LDA predicts that a 2D slab of MoTiTe₄ (C2/m) (thickness of 2 layers) has a work function φ of 5.3 eV.

PBE predicts that As incorporated on the Se sublattice (As_Se) (10-fold site) in a sheet of Ta₂PdS₄Se₂ (with 25% arsenic) (remark: doubtful) has a work function φ of 5.1 eV.

optB88-vdW predicts that a 2D slab of TiSe₂ has a work function φ of 5.5 eV.

When NiSi (Pnma) is measured, the work function is 4.84 eV (approximate value). PBEsol gives the (001) surface of NiSi (Pmmn) (4.7 Å film) a work function φ of 4.4 eV.